Simulation summary

* Pd5Au6 [Cmmm]: DFT-r2SCAN DOS at the Fermi level 0.55 per eV per atom
* VPd₂Au₆ [C2/m, monoclinic]: DFT-r2SCAN density of states at the Fermi level with spin-orbit coupling 0.41 per eV per atom
* IrCuIn₂ [Amm2, orthorhombic], Mössbauer hyperfine parameters of 193Ir: DFT-r2SCAN Ir Mössbauer shift δ (w.r.t. Ir metal) -0.95 mm/s
* LaIrIn₂ [Cmcm, orthorhombic]: DFT-r2SCAN volume-normalised absorption cross-section of a small spherical particle in water over 400–700 nm 13 μm²/μm³, volume-normalised absorption cross-section of a small spherical particle in water over 700–1350 nm 5.9 μm²/μm³
* SrPtAl2 [Cmcm]: DFT-r2SCAN spectral reflectance R(λ) at 450 nm 40 %, spectral reflectance R(λ) at 550 nm 50 %, spectral reflectance R(λ) at 633 nm 58 %, spectral reflectance R(λ) at 650 nm 59 %
* KNa₂UBr₆ [R3, rhombohedral]: r2SCAN+U mean Bader effective charge QB of K 0.86 e, mean Bader effective charge QB of Na 0.88 e, mean Bader effective charge QB of U 2.04 e, mean Bader effective charge QB of Br -0.78 e
* Rb₂AgTaTe₄ [Fddd, orthorhombic]: r2SCAN+rVV10 theoretical SOC-corrected minimum direct gap 1.65 eV
* HfTi₂Mn [Immm, orthorhombic]: DFT-r2SCAN (ρλ)_max (worst transport axis) 16.8 ×10⁻¹⁶ Ω m²
* Cd3Ga2Cl8 [C2/m]: r2SCAN+rVV10 effective electron mass at 19° to the ab-plane normal 0.56 mₑ, electron effective mass along the b axis 0.67 mₑ, me* at 19° from a 0.92 mₑ
* Lu2Ir2O7 [Fd-3m]: DFT-r2SCAN (remark: metallic, and in good metals electrons carry most of the heat) bulk-to-shear modulus ratio 2.32, P-wave velocity VP 5.68 km/s, transverse acoustic velocity 2.97 km/s, Debye sound velocity vD 3.32 km/s, Debye temperature 437 K, minimum phonon thermal conductivity 1.3 W/(m K)
* Y₂ZrRh₃ [P3̄m1, trigonal]: DFT-r2SCAN hyperbolic bandwidth 0.00 eV, mean ε2 over 800–2500 nm (interband only, no Drude term) 30
* C₁₂H₂₀N₄O₁₂P₄ [P1̄, triclinic]: r2SCAN+SOC r²SCAN energy gap with spin-orbit interaction 3.78 eV
* ScHf2Ir9 [P4/mmm]: DFT-r2SCAN hyperbolic bandwidth 0.00 eV, mean ε2 over 800–2500 nm (interband only, no Drude term) 42
* BaSrSnGe [Amm2]: DFT-r2SCAN Vzz(Ba) 1.06 ×10²¹ V/m², η of the EFG at Ba 0.72, magnitude of CQ(Ba) 6.02 MHz, highest zero-field quadrupole resonance frequency of the Ba nuclei 3.26 MHz, Vzz(Sr) 2.89 ×10²¹ V/m², η of the EFG at Sr 0.98
* TbCrTeO₆ [P3̄1c, trigonal]: r2SCAN+U mean Cr spin magnetic moment including the spin polarization it induces 3 Bohr magnetons
* Ca₃Pd₄In₄ [Immm, orthorhombic]: DFT-r2SCAN (ρλ)_max (worst transport axis) 22.0 ×10⁻¹⁶ Ω m²